| crystal | symmetry | theory | result |
|---|---|---|---|
| tetragonal PtRhFe$_{6}$ | P4/mmm | r²SCAN | mean Bader charge on iron atoms 0.33 e; mean Bader charge on rhodium atoms -0.76 e; mean Bader charge on platinum atoms -1.23 e |
| monoclinic ordered CaIrIn$_{1.5}$Ga$_{0.5}$ | Cm | r²SCAN | mean Bader charge on calcium atoms 1.39 e; mean Bader charge on iridium atoms -1.61 e; mean Bader charge on indium atoms 0.11 e; mean Bader charge on gallium atoms 0.12 e |